First-principles data

monoclinic SrCa2BiN3 (P2_1/m, monoclinic)
functional: DFT-r2SCAN
net magnetization: 0.00 μB per atom

FeP2O7 (P21)
functional: r2SCAN+U
shear modulus: 30 GPa
Young's modulus: 78 GPa

rhombohedral ScGa2N3 (R3m, rhombohedral)
functional: DFT-r2SCAN
enthalpy of formation: -1.02 eV per atom

Be5B12 (R3m)
functional: SCAN
enthalpy of formation: 0.14 eV per atom

triclinic BaAlO2(O2) (P1, triclinic)
functional: DFT-r2SCAN
enthalpy of formation: -2.43 eV per atom

cubic Cs2RbScF6 (Fm-3m, cubic), (111)-oriented surface
functional: DFT-r2SCAN
ionization potential: 6.20 eV

zircon-type ZrSiO4, (110)-oriented surface
functional: DFT-r2SCAN
surface energy γ: 1.41 J/m²

monoclinic FeTa2Te6 (C2/m, monoclinic)
functional: r2SCAN+rVV10
crystallographic density D_x: 8.07 g/cm³
energy relative to competing phases: 16 meV/atom
cohesion energy: 4.38 eV per atom
D(E_F): 0.26 per eV per atom

Cs3Sb2Br6Cl3 (P-3m1)
functional: r2SCAN+rVV10
net magnetization: 0.00 μB per atom

orthorhombic BaLaCu2O4 (Pmma, orthorhombic)
functional: DFT-HSE06
net magnetization: 0.00 μB per atom

orthorhombic Y3TcO7 (C222_1, orthorhombic)
functional: DFT-r2SCAN
maximum local magnetic moment: 1.02 μB
J_s: 0.00 T
E(lowest non-FM order) − E(FM): -27 meV per magnetic atom

tetragonal Cu2GeO4 (I4_1/a, tetragonal)
functional: r2SCAN+U
crystallographic density D_x: 5.35 g/cm³
energy relative to competing phases: 125 meV/atom

hexagonal MoRh7 (P-6m2, hexagonal)
functional: DFT-r2SCAN
average volume per atom: 13.9 Å³/atom

TaMoCrC (P4/nmm)
functional: DFT-r2SCAN
enthalpy of formation: -0.31 eV per atom

Tl2CdSe2 (Ibam)
functional: HSE06+D3
average volume per atom: 29.4 Å³/atom

tetragonal ordered Ba0.5Ca0.5B2C2 (P4/mbm, tetragonal)
functional: DFT-r2SCAN
shear modulus: 90 GPa
Young's modulus: 221 GPa